First-principles data

We ran rev-vdW-DF2 on CH3C(O)NC adsorbed on the Ru (10-15) facet and found that its net Bader charge of the adsorbate is -0.99 e, its adsorption-induced work function shift Δφ for a surface area of 1.35 nm² per adsorbate is -0.21 eV and its highest harmonic vibrational frequency of the adsorbate is 3053 cm⁻¹.
We ran rev-vdW-DF2 on CCHCCHCO adsorbed on the Ir (111) facet and found that its net Bader charge of the adsorbate is -0.71 e, its adsorption-induced work function shift Δφ for a surface area of 1.03 nm² per adsorbate is -0.21 eV and its highest harmonic vibrational frequency of the adsorbate is 3037 cm⁻¹.
When CH on O-precovered Mo(110) (6.2 O/nm²) (1.12 nm² surface supercell) is calculated with rev-vdW-DF2, the net Bader charge of the adsorbate is -0.92 e, the work function change upon adsorption, ΔΦ is 0.02 eV and the highest harmonic vibrational frequency of the adsorbate is 2957 cm⁻¹.
We ran r2SCAN+rVV10 on α-cristobalite SiO2(101) (4.9 single silanols per nm²) with adsorbed SiH2I2 (adsorbed without dissociation, 0.61/nm²) and found that its net Bader charge of the adsorbate is 0.07 e and its E_vac(after adsorption) − E_vac(before adsorption) is -0.17 eV.
We ran r2SCAN+rVV10 on OH adsorbed on hydroxylated α-Al2O3(0001), with 15.3 bridging OH per nm² (adsorbed without dissociation, 0.73/nm²) (remark: at best metastable, as a reacted form is lower in r2SCAN+rVV10) and found that its net Bader charge of the adsorbate is -0.07 e, its E_vac(after adsorption) − E_vac(before adsorption) is 0.34 eV and its size of the Hirshfeld-partitioned spin moment on the adsorbed species is 0.92 μ_B.
When CO on beta-Si3N4 (0001) having 6.0 NH2/nm² plus 6.0 NH/nm² (adsorbed without dissociation, 0.67/nm²) is calculated with r2SCAN+rVV10 (remark: at best metastable, as a reacted form is lower in r2SCAN+rVV10), the net Bader charge of the adsorbate is -0.02 e and the E_vac(after adsorption) − E_vac(before adsorption) is 0.07 eV.
When N2O on TiN(111) with θ(O) = 1 ML in the next N lattice positions and θ(H) = 1/3 ML on top of the O (adsorbed without dissociation, 1.08/nm²) is calculated with r2SCAN+rVV10 (remark: an idealized termination; at best metastable, as a reacted form is lower in r2SCAN+rVV10), the net Bader charge of the adsorbate is 0.00 e and the adsorption-induced work function change is -0.05 eV.
We ran rev-vdW-DF2 on RhCl on Rh(111) with 4.0 preadsorbed CO per nm² (1.01 nm² surface supercell) and found that its net Bader charge of the adsorbate is 0.05 e, its work function change upon adsorption, ΔΦ is -0.48 eV and its highest harmonic vibrational frequency of the adsorbate is 292 cm⁻¹.